Calculated properties

RPBE//rev-vdW-DF2 predicts that cyclo[C(CHCH2)CHCHCHCH] adsorbed on Ru/Si-terminated CsCl-type RuSi(110) precovered with 14.4 Si per nm² (0.97 nm² cell) (remark: the same calculation in rev-vdW-DF2 missed its lab check on clean surfaces; the surface itself rearranges; the layer rearranges into a higher form than its reference, and a lower one may exist) has a ΔE$_{form}$ (ref. CH$_4$(g) and H$_2$(g)) of 9.37 eV and an E$_{ads}$ − E$_{ads}$(clean surface), positive if weaker of -0.06 eV.
a mean-field microkinetic model on r2SCAN+rVV10//rev-vdW-DF2 (worse than guessing on published processes) gives thermal ALD of Rh on Rh(100) from Rh(MeCp)(chd), then O$_3$ (doses: 10 Pa for 2 s then 100 Pa for 10 s, with 5 s purges, chd: 1,3-cyclohexadiene) (remark: this model missed its lab check; the model has no sink for the precursor's carbon, so any that stays limits growth; no sign that the precursor is stable; saturation is unsure, as dense layers rebuild the surface) a high-temperature end of the ALD window for a scan from 50 to 400 °C of 400 °C.
r²SCAN gives Be diffusion by exchange with a vacancy in tetragonal TiTaN$_2$ [No. 141] (ordered alloy, substitutional on the N site, paired with a N vacancy) (remark: this method missed its lab check) an E$_a$ for diffusion at constant c$_v$ of 2.45 eV.
r2SCAN on HSE06 geometries gives interstitial Ir in monoclinic HfO2 [P21/c] (charge 0, spin 1/2, about C1 symmetry, nucleus: O with 3 Hf at 2.05 to 2.18 Å and 1 Ir at 2.47 Å, 2.47 Å from the atom with the most spin) (remark: this charge is never the stable one; the sign means little, as η is near 1) a ¹⁷O C$_Q$ of 1.34 MHz.